{"compound": "TaPtAl", "space_group": "I4mm", "method": "r2SCAN meta-GGA", "formation energy [eV per atom]": -0.73}
{"compound": "MoWAl", "space_group": "Fmm2", "method": "MACE-MPA-0 (machine-learned potential)", "shear modulus (Hill average) [GPa]": 76.47, "Young's modulus (Hill average) [GPa]": 204.7, "Poisson's ratio (Hill average)": 0.338, "longitudinal speed of sound in a polycrystal [km/s]": 5.330, "transverse speed of sound in a polycrystal [km/s]": 2.634, "elastic Debye temperature [K]": 353.8}
{"compound": "MgSc₃C", "space_group": "Pm3̄m", "method": "WC+SOC", "density of states within about 0.2 eV of the Fermi level [states/eV per atom]": 1.299}
{"compound": "Sr2CaMoO6", "space_group": "C2/m", "method": "GGA-PBEsol", "bulk modulus [GPa]": 123}